Q: What does r²SCAN+rVV10 give for the band of the bend of OH bonded to Si (mixed with the Si-O stretch of OH bonded to Si; motion of the slab's own bonds; 3 modes per cell) at the reacting site after the step O-H* + HfBr4 → O-HfBr3* + HBr on α-cristobalite SiO2(101) surface with 4.9 single silanol groups per nm² (1.6 nm² cell) (remark: such values missed their lab check in r2SCAN+rVV10; the product may have lower forms; less sure, as it couples to atoms that were held)?
A: The harmonic band position averaged over modes with intensities as weights is 875 cm-1.

Q: What does GGA-PBEsol give for Au hopping between interstitial positions in rutile GeO2 (path: the lowest for long-range travel along one line, charge +3) (remark: not checked against measurements)?
A: The migration energy is 0.81 eV, the volume of migration, defined as +∂E_m/∂p is 2.5 Å3, the dE_m/dε for in-plane biaxial strain, (001) plane (ε > 0 in tension) is -315 meV/% and the dE_m/dε (uniaxial stress ∥ [100], tensile ε > 0) is -78 meV/%.

Task: estimate the rev-vdW-DF2 result for an ordered monolayer of the thiol C6H6S (R-SH → RS* + ½ H2, R = phenyl) on unmodified rhenium (0001) (3.81 molecules per nm², 2 per cell) (remark: this kind of calculation missed its lab check; such tilts were far too large; a ring has leant over, and binds through its carbons).
Answer: average chain tilt angle with respect to the surface normal 52 deg

Task: estimate the r²SCAN result for Os migration by the interstitial mechanism in HfC in Fm-3m.
Answer: net atomic charge of Os from Bader analysis, lowest-energy state 0.10 e, magnetic moment of the osmium atom in the minimum-energy configuration 0 μ_B, relaxation volume in the lowest-energy state 26.7 Å3, shortest Os-C distance in the lowest-energy state 1.95 Å and shortest Os-Hf distance in the lowest-energy state 2.23 Å

Q: What does one-shot HSE06 on r²SCAN+rVV10 orbitals and geometries give for a substrate-free ZrO2 film with a thickness of 6 cation layers, cut parallel to the (010) plane of the polar Pca21 crystal (polar axis c, 2×1 cell, bare, doped with 2 N for O and 1 O vacancy per 54 Å² cell, dopants in the outermost cation layer) (remark: not checked against measurements)?
A: The reaction energy for N doping by NH3 with H2O given off is 2.400 eV per N.

Q: What does ωB97M-V/C-PCM//B3LYP-D4 give for the Al–O bond-breaking reaction between the Al silicate model cluster [Al(OH)3-OSi(OH)3]⁻ and HF2⁻ in aqueous medium (3 further explicit waters, etchant at 1 mol/L, a path on which the metal first binds the new group) (remark: this method missed its lab check; continuum solvation is poor at so high a charge; includes the metal's uptake of water; the metal may hold too few waters; forms with a further bridge, which can be much lower, were left out)?
A: The ΔG of the product complex vs. separated reactants (25 °C) is -11.8 kJ mol⁻¹.

Task: estimate the PBEsol ΔSCF on HSE06 geometries result for a Zn atom (bonded to 5 O at 2.02 to 2.29 Å; 2.4 Å from the defect's centre; 0.6 Å into the amorphous In3GaZn2O8 from the interface) at an O vacancy with added H (charge +3; 1.1 Å into the amorphous In3GaZn2O8 from the interface) in a stack of a-HfO2-coated a-In3GaZn2O8 (remark: atoms' shifts narrowly missed their lab check; one small model of the interface; includes a wider rearrangement of the stack; atoms move off their sites; the passivant doesn't stay bonded at the defect).
Answer: zinc 2p binding energy minus its average over the interior of the amorphous In3GaZn2O8 lacking the defect 0.78 eV, Zn 2p core-level shift in the initial-state approximation, relative to the average for atoms inside the amorphous In3GaZn2O8 in the absence of the defect 0.73 eV and final-state shift ΔE_FS(Zn 2p) vs. the mean line inside a-In3GaZn2O8 without the defect 0.05 eV

Q: What does r²SCAN give for an extra O atom in amorphous W2N (in one cell, at the most stable site, with nearby atoms W 2.09, W 2.16, W 2.22, W 2.25 Å away) (remark: a most stable site has a host atom moved to another place, and a lower one may have been missed; a learned potential made the glass)?
A: The lowest of the three local vibrational mode (LVM) frequencies of O in the frozen host is 299 cm-1, the ν_2 of O (fixed host, ν_1 ≤ ν_2 ≤ ν_3) is 391 cm-1 and the highest of the three normal-mode frequencies of oxygen in a rigid host is 528 cm-1.

Task: estimate the HSE result for Cr on Mo's site beside an adatom of H in free-standing monolayer 2H-MoTe2 (remark: the same atoms are lower as another defect; a charge is only barely stable; such values missed their lab check).
Answer: (+1/0) thermodynamic transition level above the valence band edge 0.12 eV, donor ionization energy (+1/0) 1.45 eV and ε(+1/0) − E_vac -5.10 eV

Task: estimate the G0W0@ωB97X-D3(BJ)//ωB97X-D3(BJ) result for gaseous SiHFBr2 (name: dibromofluorosilane) (remark: not checked against measurements).
Answer: binding energy of the occupied level numbered 10 from the HOMO, degenerate sets counted once 24.6 eV, binding energy of the occupied level numbered 11 from the HOMO, degenerate sets counted once 25.2 eV and binding energy of the occupied level numbered 12 from the HOMO, degenerate sets counted once 37.9 eV

Q: What does harmonic transition-state theory on RPBE//rev-vdW-DF2 give for the reaction Al(CH3)3Cl* → Al(CH3)3* + Cl* on Al-terminated θ-CuAl2(001)?
A: The 200 °C forward rate constant, log10(k/s⁻¹) is 4.2.

Task: estimate the HSE06//r²SCAN+rVV10 result for H/GaAs(110) with 1.5 H atoms nm⁻² adsorbed on the originally clean surface (1.35 nm² cell) (remark: r2SCAN+rVV10 missed its lab check on level shifts).
Answer: E_HOMO of the slab's top half (vs. vacuum level) -5.30 eV and E_CBM − E_vac for the slab's top half -3.83 eV